First-principles data

Ti4VGe3 (C2/c), W substituting for V, 1 in 4 by PBEsol => electronic density of states near the Fermi level (within about 0.4 eV) 0.845 states/eV per atom
CN (Pnnm, no. 58) by DSH => computed largest eigenvalue gap in the neighborhood of the Fermi level 5.970 eV, computed gap between the highest occupied and lowest unoccupied levels 5.970 eV
Mo2Re2S5Te3 (Pm), neutral Te vacancy (site 3 of 3), 48-atom cell by r2SCAN+rVV10 => average outward relaxation of the first-neighbor shell around the defect -0.123 Å, greatest distance moved by any host atom 0.375 Å
CaCrF₅ (C2/c, no. 15), Lu(Ca), 1 in 4 by r2SCAN => unit-cell edge length a 8.969 Å, b 6.419 Å, unit-cell parameter c 7.639 Å, mean distance between the dopant and its 7 nearest neighbours 2.207 Å, ΔV/V (per-atom volumes) 0.778 %
Nb₅Te(010) (Cmmm, no. 65), 6.9 Å film by r2SCAN => electronic density of states near the Fermi level (within about 0.2 eV) 1.061 states/eV per atom
Ca₂HgI₄ (R3̄m, no. 166) by HISS+SOC => computed band gap 4.1 eV
NbPd₄ (I4/m, no. 87) by WC => computed band gap 0.0 eV
CsO3Br (R3m) by HSE06 => computed band gap 5.9 eV
CoPSe (P213), (001) surface, 5.5 Å film by r2SCAN => specific surface energy 0.5 J/m²
tetratantalum hafnium pentacarbide (I4/m, no. 87) by WC => electronic density of states near the Fermi level (within about 0.4 eV) 0.293 states/eV per atom
Mg₃NbIr₄ (P4/mmm, no. 123) by r2SCAN+SOC => electronic density of states near the Fermi level (within about 0.4 eV) 0.249 states/eV per atom
Cu₂CdSiS₃Se(010) (Cm, no. 8), 11.6 Å film by HSE06 => computed band gap 2.4 eV
ordered Sn₀.₂₅Ge₀.₇₅Se₀.₇₅Te₀.₂₅(010) (Cm, no. 8), 4.1 Å film by PBEsol => ionization potential (IP) 4.8 eV
Cd₄Zr₃ScBi₄ (I4̄2m, no. 121) by PBEsol => electronic density of states near the Fermi level (within about 0.4 eV) 0.566 states/eV per atom, mixing energy relative to CdScBi and CdZrBi in the P4/nmm structure 13.62 meV per atom
NaBi₃O₄Br₂(110) (Amm2, no. 38), 5.9 Å film by HSE06 => specific surface energy 0.5 J/m²
Rb₂Li₄Br₅Cl (C2, no. 5) by PET-OMAD-S+D3(BJ) (machine-learned potential) => formation enthalpy -1.9 eV/atom